formula & symmetry & case & measured & method & remark & hole mass (harmonic mean over directions) [m_e] \\
\hline
HfSiC$_{2}$ & P6$_{3}$mc & - & - & PBEsol & - & 1.272 \\
diamond (C) & - & at p = 6 GPa & C (diamond, Fd-3m) at ambient pressure: hole mass = 0.75 m_e (Hall effective mass) & SCC-DFTB (tight binding) & - & 0.437 \\
Sr$_{3}$MgNb$_{2}$O$_{9}$ & P$\bar{3}$m1 & +1% strain applied along the [11$\bar{2}$0] axis & - & RPBE & doubtful & 1.303 \\
AuBiSbCl & R3m & at p = 1 GPa & - & PBE & - & 0.520 \\